Crystal & Space group & Functional & Remark & Result & lab value \\
\hline
Pt$_{2}$CoSi$_{6}$ & I4/mmm & PET-OMat-S (machine-learned potential) & - & elastic tensor component C$_{44}$ 14.62 GPa & - \\
Mo$_{3}$TiSe$_{8}$ & P-6m2 & rVV10 & - & elastic tensor component C$_{44}$ 10.71 GPa & - \\
Pd$_{6}$PtFe & P4/mmm & SevenNet-l3i5 (machine-learned potential) & - & elastic tensor component C$_{44}$ 82.54 GPa & - \\
Cu$_{2}$AgTi & Fm-3m & PBE & - & elastic tensor component C$_{44}$ 79.02 GPa; direction-averaged ω$_{p}$ 4.090 eV; ρ × λ (directional average) 10.75 10⁻¹⁶ Ω m²; VRH Poisson's ratio 0.364 & - \\
LaSiGeTaO$_{8}$ & I-4m2 & SevenNet-0 (machine-learned potential) & - & elastic tensor component C$_{44}$ 5.97 GPa; VRH Poisson's ratio 0.411 & - \\
body-centered cubic Ta & - & r2SCAN & - & elastic tensor component C$_{44}$ 78.03 GPa; VRH Poisson's ratio 0.352; polycrystalline longitudinal sound velocity 4.211 km/s; polycrystalline transverse sound velocity 2.011 km/s; Debye temperature derived from elastic moduli 256.5 K & C44 82.5 GPa (single crystal), Poisson's ratio 0.35 (body-centered cubic), longitudinal speed of sound 4159 m/s (293 K), transverse speed of sound 2.07 km/s (ultrasonic), Debye temperature 245 K (representative value) \\
Cd$_{6}$S$_{4}$SeTe & P3m1 & PBEsol & doubtful & elastic tensor component C$_{44}$ 13.21 GPa; VRH Poisson's ratio 0.392; polycrystalline longitudinal sound velocity 3.706 km/s; polycrystalline transverse sound velocity 1.565 km/s; Debye temperature derived from elastic moduli 176.3 K & - \\
AlFeLa$_{2}$O$_{6}$ & R-3 & PET-OMat-S (machine-learned potential) & - & elastic tensor component C$_{44}$ 91.18 GPa & - \\